Computed values

Within r2SCAN+rVV10, the reaction N-Hf(NH2)2(NMe2)* + NH3 → N-Hf(NH2)3* + HNMe2 (co-reactant's ligand exchange; following N-H* + Hf(NMe2)4 → N-Hf(NMe2)3* + HNMe2 and then N-Hf(NMe2)3* + NH3 → N-Hf(NH2)(NMe2)2* + HNMe2 and then N-Hf(NH2)(NMe2)2* + NH3 → N-Hf(NH2)2(NMe2)* + HNMe2; the grafted Hf is bonded to one N, one NH and one NH2 of the surface) on β-Si3N4(0001) surface with 6.0 NH2/nm² and 6.0 NH/nm² (surface supercell of 1.50 nm²) is found to have a Bader atomic charge Q(Hf) of the reacting atom in the transition-state structure of 2.53 e and a Bader atomic charge Q(H) of the reacting atom in the transition-state structure of 0.49 e.

the gas-phase dissociative ionization e⁻ + In(dmae) → In⁺ + dmae + 2 e⁻ (dmae: 2-dimethylaminoethoxo) was studied in PBE0-D3(BJ)//ωB97X-D3(BJ) (remark: not checked against measurements), where its minimum energy thermochemically required for the reaction at 0 K equals 9.41 eV.

Within r2SCAN with HSE06 band edges, a substitutional Sb impurity at the Zr site in ferroelectric orthorhombic ZrO2 (chemical potentials referenced to the elemental phases) (remark: not checked against measurements) is found to have a defect formation energy with EF halfway between the VBM and CBM of 7.30 eV and a stable charge state q at midgap EF of 1 e.

Within r2SCAN-D4/SMD//B3LYP-D4, the HF2⁻ pathway for Si–N cleavage of the SiO_xN_y model cluster Si(OSiH3)2(OH)-NHSiH3 in water (explicit solvation by 3 further H2O, 1 mol dm⁻³ etchant, by an associative mechanism) (remark: this method missed its lab check; the change with temperature is unreliable; a lower path may exist; ωB97M-V's Si-N barriers are far below those from measured etch rates) is found to have a log₁₀(k_TST/s⁻¹) per bond (80 °C, [etchant] = 1 M) of 3.9.

Within r2SCAN on HSE06 geometries, a vacancy of Hf in HfSiO4 [I41/amd] (charge +1, spin 1/2, about C1 symmetry, nucleus: O with 1 Si at 1.63 Å and 2 Hf at 2.12 to 2.33 Å, 2.68 Å from the atom with the most spin) (remark: the state is in doubt; in a test radical the isotropic part was over 25% off the all-electron value) is found to have an isotropic hyperfine parameter a for ¹⁷O of -11.3 MHz and an anisotropic ¹⁷O hyperfine coupling constant b (A∥ = a + 2b) of -9.38 MHz.

Within ωB97M-V//PBE0-D3(BJ), gaseous TaH3 (remark: spin-orbit coupling is treated only roughly) is found to have a multiplicity of the most stable spin state of 3.

Within PBE0-D3(BJ) on r2SCAN+rVV10 geometries, the reaction Si-O + HCl → Si-Cl + H-O of one molecule with one Si-O bond in non-crystalline SiO2 with 1 mol of OH per 6 mol of Si (simulation cell Si36O75H6) (for one representative 1.64 Å Si–O bond, attacked Si coordinated by 4 O, leaving O by 2 Si, Si–O–Si angle 132°) (remark: barely checked against measurements; the glass is a bond-switching model; probably about 0.2 eV too low, to judge by coupled cluster on molecules; the highest of 2 saddles) is found to have an energy barrier relative to the most stable pre-reaction complex at the bond of 1.98 eV.

a single gas-phase pair of neutral C and Ta atoms (energy: CM frame, scattering: classical, potential: repulsive part, state: lowest found) was studied in scalar-relativistic LDA (remark: not checked against measurements), where its elastic momentum-transfer cross section Qm at 100 eV equals 2.53 Å², its elastic momentum-transfer cross section Qm at 300 eV equals 1.55 Å², its elastic momentum-transfer cross section Qm at 1000 eV equals 0.778 Å² and its elastic momentum-transfer cross section Qm at 3000 eV equals 0.365 Å².